InGaZnO₄ (amorphous, low density, 5.24 g/cm³), O atom (bonded to 2 Ga and 1 Zn; 3.52 Å from the defect) at interstitial H (charge +1; as a hydroxyl; nearest metals Ga at 2.4 Å, Ga at 2.5 Å, Ga at 2.5 Å, Ga at 2.6 Å and Zn at 2.8 Å) / r²SCAN (remark: such values missed their lab check; a learned potential made the glass) / ¹⁷O quadrupole coupling constant (C_Q): 3.93 MHz / EFG tensor asymmetry: 0.72
a-In–Ga–Zn–O with cation ratio In:Ga:Zn = 2:1:1, O atom (bonded to 2 In and 1 Ga at 1.80 to 2.16 Å), non-defective cell, melt-quench realization 5 / r²SCAN (remark: such values missed their lab check; a learned potential made the glass) / ¹⁷O quadrupole coupling constant (C_Q): -3.57 MHz / EFG tensor asymmetry: 0.86
amorphous ternary oxide containing indium and zinc in a mole ratio of 2 to 1, O atom (bonded to 3 In and 2 Zn; 3.05 Å from the defect) at an O vacancy (charge 0; the missing O was bonded to 3 In; nearest metals In at 1.6 Å, In at 2.0 Å, In at 2.3 Å, In at 3.6 Å and In at 3.6 Å) / LAK on r²SCAN geometries (remark: such values missed their lab check; a learned potential made the glass; it may ionize in a larger cell) / ¹⁷O quadrupole coupling constant (C_Q): -2.96 MHz
a-In–Ga–Zn–O with cation ratio In:Ga:Zn = 1:4:1, O atom (bonded to 1 In and 2 Ga; 3.40 Å from the defect) at interstitial H (charge -1; as a hydroxyl; nearest metals Ga at 2.4 Å, Ga at 2.5 Å, In at 2.6 Å, Ga at 2.7 Å and In at 2.9 Å) / LAK on r²SCAN geometries (remark: such values missed their lab check; a learned potential made the glass; metals trap two of the electrons, and in HSE06 such forms are almost never as stable as charge +1; includes a lasting rearrangement of the glass) / ¹⁷O quadrupole coupling constant (C_Q): 3.51 MHz